compound; case; functional; remark; ¹⁷O quadrupolar coupling constant C_Q [MHz]
a-InGaZnO4 (cooling rate 3 K/ps); "O atom (bonded to 1 In, 2 Ga and 1 Zn; 2.86 Å from the defect) at an O vacancy holding one H (charge +1; as H on metal; the missing O was bonded to 3 In; nearest metals In at 2.1 Å, In at 2.1 Å, In at 2.2 Å, Zn at 2.9 Å and Ga at 3.4 Å)"; LAK on r2SCAN geometries; "such values missed their lab check; a learned potential made the glass; the sign means little, as η is near 1"; 2.94